compound; system; theory; remark; result
amorphous oxide with a metal composition of In:Ga:Zn = 5:1:6; "O atom (bonded to 2 In and 2 Zn; 2.35 Å from the defect) at interstitial H (charge +1; as a hydroxyl; nearest metals In at 2.5 Å, In at 2.6 Å, In at 2.7 Å, Ga at 2.7 Å and Zn at 3.0 Å)"; DFT (r2SCAN); "such values missed their lab check; a learned potential made the glass"; "C_Q(¹⁷O) 3.31 MHz; quadrupole asymmetry parameter η 0.85"
amorphous InGaO_x (In/Ga = 1/1); "O atom (bonded to 3 In and 1 Ga; 3.93 Å from the defect) at interstitial H (charge +1; as a hydroxyl; nearest metals In at 2.5 Å, Ga at 2.5 Å, Ga at 2.7 Å, Ga at 3.1 Å and Ga at 3.1 Å)"; HSE06 on r2SCAN geometries; "such values missed their lab check; a learned potential made the glass; includes a lasting rearrangement of the glass"; C_Q(¹⁷O) -1.85 MHz
amorphous oxide with a metal composition of In:Ga:Zn = 3:2:1; O atom (bonded to 3 In at 2.07 to 2.15 Å), defect-free, quenched sample 3; DFT (r2SCAN); "such values missed their lab check; a learned potential made the glass"; "C_Q(¹⁷O) 4.19 MHz; quadrupole asymmetry parameter η 0.37"
amorphous InZnO_x (In/Zn = 1/5); "O atom (bonded to 4 Zn; 2.71 Å from the defect) at interstitial H (charge +1; as a hydroxyl; nearest metals Zn at 2.2 Å, Zn at 2.4 Å, Zn at 2.6 Å, Zn at 2.7 Å and In at 2.8 Å)"; DFT (r2SCAN); "such values missed their lab check; a learned potential made the glass"; "C_Q(¹⁷O) -2.78 MHz; quadrupole asymmetry parameter η 0.89"
amorphous InZnO_x (In/Zn = 1/3); "O atom (of a hydroxyl; neighbours Zn at 2.01 Å (which has 4 O), Zn at 2.01 Å (5 O), Zn at 2.04 Å (4 O); H at 0.971 Å; 0.97 Å from the defect) at interstitial H (charge +1; as a hydroxyl; nearest metals Zn at 2.2 Å, Zn at 2.3 Å, Zn at 2.5 Å, Zn at 2.7 Å and Zn at 2.7 Å)"; DFT (r2SCAN); "such values missed their lab check; a learned potential made the glass"; "C_Q(¹⁷O) -5.91 MHz; quadrupole asymmetry parameter η 0.43"
amorphous InZnO_x (In/Zn = 1/2); "O atom (bonded to 1 In and 3 Zn; 2.95 Å from the defect) at interstitial H (charge +1; as a hydroxyl; nearest metals Zn at 2.5 Å, Zn at 2.5 Å, Zn at 2.7 Å, Zn at 2.7 Å and In at 2.8 Å)"; LAK on r2SCAN geometries; "such values missed their lab check; a learned potential made the glass; the sign means little, as η is near 1"; C_Q(¹⁷O) 1.26 MHz
amorphous oxide with a metal composition of In:Ga:Zn = 1:3:6; O atom (bonded to 1 Ga and 3 Zn at 1.86 to 2.07 Å), defect-free, quenched sample 6; HSE06 on r2SCAN geometries; "such values missed their lab check; a learned potential made the glass"; C_Q(¹⁷O) -2.35 MHz
amorphous InGaO_x (In/Ga = 2/1); "O atom (bonded to 4 In; 3.32 Å from the defect) at an O vacancy (charge 0; the missing O was bonded to 1 In and 2 Ga; nearest metals Ga at 1.7 Å, Ga at 2.0 Å, In at 2.4 Å, In at 2.9 Å and Ga at 3.7 Å)"; HSE06 on r2SCAN geometries; "such values missed their lab check; a learned potential made the glass; it may ionize in a larger cell; the sign means little, as η is near 1"; C_Q(¹⁷O) -2.32 MHz
amorphous GaZnO_x (Ga/Zn = 1/2); "O atom (bonded to 1 Ga and 3 Zn; 3.50 Å from the defect) at an O vacancy (charge 0; the missing O was bonded to 4 Zn; nearest metals Zn at 1.4 Å, Zn at 1.4 Å, Zn at 1.7 Å, Zn at 3.1 Å and Zn at 3.4 Å)"; HSE06 on r2SCAN geometries; "such values missed their lab check; a learned potential made the glass"; C_Q(¹⁷O) -3.39 MHz
amorphous oxide with a metal composition of In:Ga:Zn = 2:3:1; "O atom (bonded to 1 In and 2 Ga; 3.90 Å from the defect) at an O vacancy (charge 0; the missing O was bonded to 2 In and 2 Ga; nearest metals In at 1.9 Å, Ga at 1.9 Å, Ga at 2.4 Å, In at 2.4 Å and In at 3.6 Å)"; LAK on r2SCAN geometries; "such values missed their lab check; a learned potential made the glass"; C_Q(¹⁷O) 5.35 MHz
amorphous Ga-Zn oxide (Ga:Zn = 1:1); "O atom (bonded to 1 Ga and 2 Zn; 3.13 Å from the defect) at an O vacancy (charge 0; the missing O was bonded to 2 Ga and 1 Zn; nearest metals Ga at 1.6 Å, Zn at 1.7 Å, Ga at 2.8 Å, Zn at 3.0 Å and Ga at 3.2 Å)"; LAK on r2SCAN geometries; "such values missed their lab check; a learned potential made the glass"; C_Q(¹⁷O) 5.39 MHz
amorphous oxide with a metal composition of In:Ga:Zn = 10:1:1; O atom (bonded to 2 In and 2 Zn at 2.01 to 2.19 Å), defect-free, quenched sample 5; HSE06 on r2SCAN geometries; "such values missed their lab check; a learned potential made the glass"; C_Q(¹⁷O) -3.44 MHz
amorphous oxide with a metal composition of In:Ga:Zn = 1:1:4; "O atom (bonded to 1 In, 1 Ga and 2 Zn; 3.22 Å from the defect) at an O vacancy (charge 0; the missing O was bonded to 2 Ga and 2 Zn; nearest metals Ga at 1.5 Å, Ga at 1.6 Å, Zn at 2.5 Å, Zn at 2.8 Å and Zn at 3.3 Å)"; HSE06 on r2SCAN geometries; "such values missed their lab check; a learned potential made the glass; includes a lasting rearrangement of the glass"; C_Q(¹⁷O) -2.96 MHz
amorphous oxide with a metal composition of In:Ga:Zn = 1:4:1; "O atom (bonded to 1 In and 2 Ga; 2.76 Å from the defect) at an O vacancy holding two H (charge 0; as two H on metals; the missing O was bonded to 1 In, 1 Ga and 1 Zn; nearest metals Zn at 2.1 Å, Ga at 2.2 Å, In at 2.6 Å, Ga at 2.8 Å and Zn at 3.1 Å)"; HSE06 on r2SCAN geometries; "such values missed their lab check; a learned potential made the glass"; C_Q(¹⁷O) 5.40 MHz
amorphous GaZnO_x (Ga/Zn = 1/5); "O atom (bonded to 4 Zn; 3.58 Å from the defect) at interstitial H (charge -1; as a hydroxyl; nearest metals Zn at 2.4 Å, Zn at 2.5 Å, Zn at 2.5 Å, Zn at 2.6 Å and Ga at 2.8 Å)"; LAK on r2SCAN geometries; "such values missed their lab check; a learned potential made the glass; metals trap two of the electrons, and in HSE06 such forms are almost never as stable as charge +1; includes a lasting rearrangement of the glass"; C_Q(¹⁷O) -2.18 MHz
amorphous oxide with a metal composition of In:Ga:Zn = 5:1:3; "O atom (bonded to 3 In and 1 Zn; 3.65 Å from the defect) at interstitial H (charge -1; as H on metal; nearest metals Zn at 1.7 Å, Zn at 1.9 Å, In at 2.3 Å, Ga at 2.4 Å and Zn at 3.1 Å)"; LAK on r2SCAN geometries; "such values missed their lab check; a learned potential made the glass; usually not the lowest form at this charge; the sign means little, as η is near 1"; C_Q(¹⁷O) 2.04 MHz
amorphous oxide with a metal composition of In:Ga:Zn = 4:1:1; "O atom (bonded to 2 In and 1 Ga; 3.53 Å from the defect) at an O vacancy holding one H (charge -1; as H on metal; the missing O was bonded to 3 In; nearest metals In at 1.4 Å, In at 2.2 Å, In at 2.6 Å, In at 3.6 Å and Ga at 3.8 Å)"; DFT (r2SCAN); "such values missed their lab check; a learned potential made the glass; metals trap two of the electrons, and in HSE06 such forms are almost never as stable as charge +1; includes a lasting rearrangement of the glass"; "C_Q(¹⁷O) 4.32 MHz; quadrupole asymmetry parameter η 0.30"
In2O3 in the amorphous phase; "O atom (bonded to 3 In; 3.83 Å from the defect) at an O vacancy with one H 2.1 Å away (charge -1; as H on metal; the missing O was bonded to 3 In; the metals nearest to the vacant site are In at 1.6 Å, In at 1.8 Å, In at 2.1 Å, In at 3.6 Å and In at 3.8 Å)"; DFT (r2SCAN); "such values missed their lab check; a learned potential made the glass; it may ionize in a larger cell; metals trap two of the electrons, and in HSE06 such forms are almost never as stable as charge +1"; "C_Q(¹⁷O) 4.81 MHz; quadrupole asymmetry parameter η 0.45"
amorphous oxide with a metal composition of In:Ga:Zn = 3:1:2; "O atom (bonded to 2 In and 1 Ga; 3.12 Å from the defect) at an O vacancy with one H 4.4 Å away (charge -1; as H on metal; the missing O was bonded to 3 In; the metals nearest to the vacant site are In at 1.5 Å, In at 2.2 Å, Ga at 2.5 Å, In at 2.7 Å and In at 3.5 Å)"; DFT (r2SCAN); "such values missed their lab check; a learned potential made the glass; it may ionize in a larger cell; metals trap two of the electrons, and in HSE06 such forms are almost never as stable as charge +1; includes a lasting rearrangement of the glass"; "C_Q(¹⁷O) 5.93 MHz; quadrupole asymmetry parameter η 0.10"
amorphous In-Ga-Zn oxide (In:Ga:Zn = 1:2:1); "O atom (bonded to 2 In and 2 Zn; 3.66 Å from the defect) at an O vacancy (charge +2; the missing O was bonded to 2 Ga and 1 Zn; nearest metals Zn at 2.1 Å, Ga at 2.3 Å, Ga at 2.9 Å, Ga at 3.0 Å and Zn at 3.7 Å)"; DFT (r2SCAN); "such values missed their lab check; a learned potential made the glass"; "C_Q(¹⁷O) -4.06 MHz; quadrupole asymmetry parameter η 0.89"
amorphous InZnO_x (In/Zn = 2/1); "O atom (bonded to 3 In; 3.44 Å from the defect) at an O vacancy holding one H (charge +1; as H on metal; the missing O was bonded to 3 In; nearest metals In at 2.0 Å, In at 2.3 Å, In at 2.4 Å, In at 3.1 Å and In at 3.2 Å)"; HSE06 on r2SCAN geometries; "such values missed their lab check; a learned potential made the glass; the structure isn't a minimum in HSE06"; C_Q(¹⁷O) 5.93 MHz
amorphous oxide with a metal composition of In:Ga:Zn = 2:1:3; "O atom (neighbours In at 2.05 Å (which has 5 O), In at 2.09 Å (6 O), In at 2.11 Å (6 O); 2.95 Å from the defect) at interstitial H (charge -1; as H on metal; nearest metals Zn at 1.7 Å, In at 1.9 Å, Zn at 2.9 Å, Zn at 3.4 Å and Ga at 3.5 Å)"; DFT (r2SCAN); "such values missed their lab check; a learned potential made the glass; usually not the lowest form at this charge; includes a lasting rearrangement of the glass"; "C_Q(¹⁷O) 4.41 MHz; quadrupole asymmetry parameter η 0.39"
amorphous oxide with a metal composition of In:Ga:Zn = 1:1:2; "O atom (bonded to 1 In, 1 Ga and 2 Zn; 2.74 Å from the defect) at an O vacancy with one H 3.7 Å away (charge -1; as H on metal; the missing O was bonded to 2 Ga and 1 Zn; the metals nearest to the vacant site are Zn at 1.4 Å, In at 1.9 Å, Zn at 2.3 Å, Ga at 3.0 Å and Zn at 3.3 Å)"; DFT (r2SCAN); "such values missed their lab check; a learned potential made the glass; metals trap two of the electrons, and in HSE06 such forms are almost never as stable as charge +1"; "C_Q(¹⁷O) 3.69 MHz; quadrupole asymmetry parameter η 0.48"
amorphous In-Zn oxide (In:Zn = 5:1); "O atom (neighbours Zn at 1.97 Å (which has 4 O), In at 2.12 Å (6 O), In at 2.21 Å (6 O), In at 2.29 Å (3 O); 3.16 Å from the defect) at an O vacancy (charge 0; the missing O was bonded to 3 In; nearest metals In at 1.6 Å, In at 1.9 Å, In at 2.1 Å, In at 3.6 Å and In at 3.6 Å)"; DFT (r2SCAN); "such values missed their lab check; a learned potential made the glass; the sign means little, as η is near 1"; "C_Q(¹⁷O) 2.02 MHz; quadrupole asymmetry parameter η 0.98"